Computed values

* hydroxylated α-cristobalite SiO2(101) (single silanols, 4.9 OH/nm²), band of the Si-O stretch of OH bonded to Si (mixed with the bend of OH bonded to Si; motion of the slab's own bonds; 4 modes per cell) at the reacting site before the step O-H* + InMe3 → O-InMe2* + CH4, 1.6 nm² cell: r²SCAN+rVV10 mean bond length ⟨r⟩ of the stretching bonds 1.630 angstrom, axial component of the bond's Cartesian interatomic force constant 26.4 eV/Å², weight of the assigned motion in the band 50 %
* fluorinated α-Al2O3(1-102), with 8.2 terminal F and 8.2 bridging F per nm², band of the Al-F stretch of F bonded to Al (the lower in wavenumber of 2 such; 9 modes per cell), 1.2 nm² cell: rev-vdW-DF2 mean bond length ⟨r⟩ of the stretching bonds 1.639 angstrom
* hydroxylated monoclinic HfO2(-111) with terminal and bridging OH densities of 2.3 and 2.3 nm⁻² respectively, band of the C-O stretch of CO bonded to Mo (the higher in wavenumber of 2 such; one mode per cell) at the reacting site after the step Mo(CO)6 → Mo(CO)5* + CO, 1.3 nm² cell: rev-vdW-DF2 (remark: the product may have lower forms) mean bond length ⟨r⟩ of the stretching bonds 1.154 angstrom
* adsorbate-free Si(001)-(2x1), band of the Sb-H stretch of SbH2 bonded to Si (the lower in wavenumber of 2 such; one mode per cell) at the reacting site after the step SbH3(g) → SbH2* + H* (at the two atoms of one dimer (bare Si and bare Si)), 2.4 nm² cell: r²SCAN+rVV10 (remark: the product may have lower forms) mean bond length ⟨r⟩ of the stretching bonds 1.729 angstrom, axial component of the bond's Cartesian interatomic force constant 12.7 eV/Å²
* hydroxylated wz-ZnO(0001) with 5.6 OH per nm² in bridging positions, band of the antisymmetric C-H stretch of CH3 bonded to Si (6 modes per cell) at the reacting site after the step O-H* + SiMe3(NMe2) → O-SiMe3* + HNMe2, 1.1 nm² cell: GGA-PBEsol (remark: the slab has an unscreened polarization field; the product may have lower forms) mean bond length ⟨r⟩ of the stretching bonds 1.105 angstrom
* β-Si3N4(0001) with 6.0 NH2 and 6.0 NH per nm², band of the Si-C stretch of CH3 bonded to Si (mixed with the skeletal bend at Si bonded to C and three N; the higher in wavenumber of 2 such; one mode per cell) at the reacting site after the step N-H* + SiMe2(NMe2)2 → N-SiMe(NMe2)2* + CH4, 1.5 nm² cell: rev-vdW-DF2 (remark: the product may have lower forms) mean bond length ⟨r⟩ of the stretching bonds 1.881 angstrom
* hydroxylated MgO(111), with 13.1 bridging OH per nm², band of the symmetric Hf-Cl stretch of Cl bonded to Hf (mixed with the motion of the slab's own bonds; one mode per cell) at the reacting site after the step O-H* + HfCl4 → O-HfCl3* + HCl, 0.9 nm² cell: GGA-PBEsol (remark: the product may have lower forms) mean bond length ⟨r⟩ of the stretching bonds 2.407 angstrom
* AlN(10-10) with NH2 and H coadsorbed one per site on all first-layer Al and N atoms respectively, band of the C-H stretch of CH3 bonded to N (mixed with the antisymmetric C-H stretch of CH3 bonded to N; the 2nd highest in wavenumber of 3 such; one mode per cell) at the reacting site after the step N-H* + Hf(NMe2)4 → N-Hf(NMe2)3* + HNMe2, 0.9 nm² cell: rev-vdW-DF2 (remark: the product may have lower forms) mean bond length ⟨r⟩ of the stretching bonds 1.111 angstrom
* 2×1 Si0.25Ge0.75(001) with an adlayer of hydrogen everywhere but the reacting site, band of the Si-Ge stretch of GeH3 bonded to Si (mixed with the motion of the slab's own bonds; 2 modes per cell) at the reacting site after the step Ge2H6(g) → GeH3* + GeH3* (at the two atoms of one dimer (bare Si and bare Si)), 2.5 nm² cell: rev-vdW-DF2 (remark: the product may have lower forms) mean bond length ⟨r⟩ of the stretching bonds 2.388 angstrom
* clean Si0.75Ge0.25(001)-2×1, band of the Si-H stretch of SiH bonded to Ge and two Si (one mode per cell) at the reacting site after the step SiH2Cl2(g) → SiHCl2* + H* (at the two atoms of one dimer (bare Si and bare Si)), 2.4 nm² cell: r²SCAN+rVV10 (remark: the product may have lower forms) mean bond length ⟨r⟩ of the stretching bonds 1.492 angstrom, axial component of the bond's Cartesian interatomic force constant 16.2 eV/Å²
* Ge(110) surface with all other sites capped by H, band of the Si-H stretch of SiH bonded to two Cl and Ge (one mode per cell) at the reacting site after the step SiH2Cl2(g) → SiHCl2* + H* (at two bonded surface atoms (bare Ge and bare Ge)), 1.4 nm² cell: r²SCAN+rVV10 (remark: the product may have lower forms) mean bond length ⟨r⟩ of the stretching bonds 1.475 angstrom, axial component of the bond's Cartesian interatomic force constant 17.5 eV/Å²
* clean (0001) surface of ruthenium, band of the Ru-C stretch of CH bonded to two C and Ru (mixed with the skeletal bend at CH bonded to two C and Ru; the higher in wavenumber of 2 such; one mode per cell) at the reacting site after the step aniline → NHPh* + H* (aniline dissociates at a bond to H), 1.0 nm² cell: GGA-PBEsol (remark: the product may have lower forms) mean bond length ⟨r⟩ of the stretching bonds 2.124 angstrom